First-principles data

crystal  symmetry  case  theory  remark  result
SiC  P6₃mc  substitutional Ni on the Si site at the C core of the vacancy Frank partial, 4H polytype, Burgers vector 1/4[0001], line along ⟨11-20⟩, fault plane (0001), lowest core structure found, one defect per 12.3 Å of line  HSE06 on r²SCAN geometries  the same calculation in r2SCAN missed its lab check in Si; the core shifts or is rebuilt, so it depends on the defects' spacing; an electronic state is unsure  binding energy to the dislocation (positive if they attract, Fermi level at mid-gap, charge 0 at the core and -1 in the bulk) 1.77 eV; binding energy to the dislocation (positive if they attract, charge +1) 3.20 eV; binding energy to the dislocation (positive if they attract, charge 0) 2.53 eV
InP  F4̄3m  As_P at the P core of the 30° Shockley partial dislocation, Burgers vector 1/6⟨112⟩, line along ⟨110⟩, glide plane (111), core structure: glide set, with its core atoms paired along the line, one defect per 16.7 Å of line  dielectric-dependent r²SCAN hybrid on r²SCAN geometries  the same calculation in r2SCAN missed its lab check in Si  binding energy to the dislocation (positive if they attract, charge 0) 0.09 eV